First-principles data

[r²SCAN] bulk diffusion of fluorine in bcc molybdenum (remark: this method missed its lab check): Q = E_f + Em (E_f = 0 if no defect must form) = 0.57 eV
[r²SCAN] Al self-diffusion along the Σ19 (331)[1-10] symmetric tilt grain boundary in fcc Al (remark: this method missed its lab check): total activation energy for diffusion along [1-10] = 0.80 eV
[r²SCAN] Ru self-diffusion along the (20-21)[1-210] STGB in hcp Ru (remark: this method missed its lab check): total activation energy for diffusion along [1-210] = 2.97 eV, total activation energy for diffusion along [10-1-4] = 4.24 eV
[r²SCAN] arsenic diffusion along the Σ5 (210)[001] symmetric tilt grain boundary in fcc copper (remark: this method missed its lab check): total activation energy for diffusion along [001] = 0.97 eV